Calculated properties

When BiGa₂O₆Sc in P3̄ (on the lattice of YScGa2O6) is calculated with PBEsol, the mean electron effective mass is 1.07 m_e.
When CsNbTe₄Tl₂ in I4̄2m is calculated with PET-OMAD-S (machine-learned potential) (remark: without LO-TO splitting), the highest zone-center phonon frequency is 262 cm-1.
When In3P2As in I4/mmm is calculated with PET-OMat-S (machine-learned potential), the volume is 22.0 Å³/atom.
When PdRu₆Sn₄ in P3m1 (at 3 GPa) is calculated with PBEsol, the lattice constant a is 4.372 Å, the lattice constant c is 10.80 Å, the density is 11.03 g/cm³, the mean distance to the nearest neighbour is 2.601 Å, the shortest distance from Sn to its first shell of neighbours is 2.540 Å and the longest distance from Sn to its first shell of neighbours is 3.003 Å.
We ran r²SCAN on ordered TiS₀.₅Te₀.₇₅Se₀.₇₅ in Pm (on the lattice of W4S2Te3Se3) and found that its density of states within about 0.4 eV of the Fermi level is 0.649 states/eV per atom.
When AgAl₂Te₄ in P4̄2m is calculated with PBEsol, the formation energy is -0.26 eV/atom.
When Ag7AuIn2Sb in Cm is calculated with r²SCAN, the volume is 18.9 Å³/atom.
We ran PET-MAD-S 1.6+D3(BJ) (machine-learned potential) on HgCd3Se2Te2 in P3m1 and found that its lowest optical phonon at the zone centre (negative if imaginary) is 21.62 cm⁻¹.
When BaHgPbSr in F4̄3m is calculated with r²SCAN, the calculated smallest direct gap is 0.580 eV.
We ran r²SCAN+D3(BJ)-ATM on C₄H₁₁NO₂S in Pmn2₁ (+2.25% shear strain between [100] and [001]) and found that its hole mass (harmonic mean over directions) is 1.509 m_e, its energy relative to the unstrained cell is 0.190 meV/atom and its shear stress is 0.321 GPa.
When Al₂B₃Ga₂N₇ in Imm2 is calculated with SevenNet-0 (machine-learned potential), the elastic Debye temperature is 922.4 K.
We ran r²SCAN on ordered Mg₀.₄Cd₀.₄Zn₀.₂Se in Imm2 and found that its mean electron effective mass is 0.16 m_e.
We ran MACE-MPA-0 (machine-learned potential) on Cd4ZnO5 in R3m (at 8 GPa) and found that its volume is 14.9 Å³/atom.
When Fe₈Mn₃Ni₃Pt₂ in Amm2 is calculated with SevenNet-0 (machine-learned potential) (remark: doubtful: it relaxed to a cell whose proportions differ from the given one's by over 8%), the lowest optical phonon at the zone centre (negative if imaginary) is 62.05 cm⁻¹.
We ran r²SCAN on Bi₂FNaS₃ in P2₁/m and found that its formation energy is -1.06 eV/atom.
We ran PET-OMAD-S (machine-learned potential) on ordered Cd₀.₈Zn₀.₂S₀.₈Te₀.₂ in Imm2 and found that its formation energy is -0.58 eV/atom.
We ran rMGGAC on FeLa₂Rh₄Sb₃ in P4̄m2 and found that its density of states within about 0.2 eV of the Fermi level is 0.586 states/eV per atom, its spin polarisation near the Fermi level is -40.67 % and its largest spin moment on one atom is 3.262 μB.
When ordered IrSbTe₀.₂₅S₀.₇₅ in R3 is calculated with LDA, the volume is 18.8 Å³/atom.
We ran HSEsol on Al₅Mn₂Mo in I4/mmm (-4.5% uniaxial strain along [100], other dimensions held) and found that its net magnetic moment is 0.82 μB/atom.
We ran WC on ordered Mg₀.₂Zn₀.₄Hg₀.₄Te in Cm and found that its hole mass (harmonic mean over directions) is 0.145 m_e.
When ordered Ta₀.₅Nb₀.₅Mo in Pmmm (-3% biaxial strain in the (010) plane, other dimensions held) is calculated with HSE06, the density of states within about 0.2 eV of the Fermi level is 0.532 states/eV per atom, the mean Fermi velocity is 7.974 10⁵ m/s, the energy relative to the unstrained cell is 49.75 meV/atom and the mean in-plane stress, positive in tension is -17.73 GPa.
When Al₂MoO₈Sb in Cmmm is calculated with PET-OMat-S (machine-learned potential) (remark: not the ground state; without LO-TO splitting), the highest zone-center phonon frequency is 768 cm-1.
We ran HSE06 on BaAg2SnSe2Te2 in Fmm2 and found that its calculated band gap is 0.78 eV.
When Sn4Se3Te in Pm is calculated with evGW0@r²SCAN, the calculated band gap is 0.76 eV.
We ran SOGGA on Hg₅S₂Te₄Zn in P3m1 and found that its volume is 29.9 Å³/atom.
When Te₃Ti₂ in R3̄ (-1.5% biaxial strain in the (10-10) plane) is calculated with r²SCAN, the calculated band gap is 0.00 eV.
When Bi₃CoLa₂Rh₄ in P4̄m2 is calculated with N12, the net magnetic moment is 0.20 μB/atom.
We ran r²SCAN+D3(BJ) on BrCl in P2₁/c and found that its mean distance from the Br site to its first shell of neighbours is 2.170 Å.
We ran r²SCAN on Sb₈Sc₃Y₅ in R3̄m and found that its formation energy is -1.29 eV/atom.
We ran PBEsol on Ge2Si7C3 in Cm and found that its density of states within about 0.4 eV of the Fermi level is 0.140 states/eV per atom.
When Cd4ZnS5 in I-4m2 is calculated with PET-MAD-S 1.6+D3(BJ) (machine-learned potential), the formation energy is -0.89 eV/atom.
We ran SevenNet-l3i5 (machine-learned potential) on ZrTiCu in P4/nmm and found that its shear modulus (Hill average) is 33.45 GPa, its Young's modulus (Hill average) is 91.25 GPa, its elastic constant C11 is 153.8 GPa, its elastic constant C12 is 87.04 GPa, its elastic constant C13 is 101.2 GPa and its elastic constant C33 is 123.8 GPa.